Simulation summary

When interstitial Fe (Feᵢ) in α-aluminum oxide (charge +1, spin 3/2, about Ci symmetry, nucleus: Al with 6 O at 1.84 to 1.98 Å, 3.69 Å from the atom with the most spin, mean of 2 alike) is calculated with hybrid DFT (HSE06) (remark: the isotropic part lacks core polarization), the isotropic ²⁷Al HFCC is 1.05 MHz and the ²⁷Al dipolar hyperfine coupling b (A_∥ = a_iso + 2b) is 0.43 MHz.